Simulation summary

r2SCAN+rVV10 predicts that GeAsSe (#12) has a rms displacement at 298 K (Ge, a) of 0.120 Å, a rms displacement at 298 K (Ge, b) of 0.105 Å, a rms displacement at 298 K (Ge, c) of 0.095 Å, a rms displacement at 298 K (As, a) of 0.117 Å, a rms displacement at 298 K (As, b) of 0.107 Å and a rms displacement at 298 K (As, c) of 0.100 Å.